Computed values

When MgZrIrIn (space group F4̄3m, #216) (uniaxial strain ε = -3% along [110]) is calculated with r2SCAN (remark: without LO-TO splitting), the ω_max(Γ) is 302 1/cm.

We ran r2SCAN on Rb₂AuCl (space group R3̄m, #166) (remark: without LO-TO splitting) and found that its ω_max(Γ) is 121 1/cm.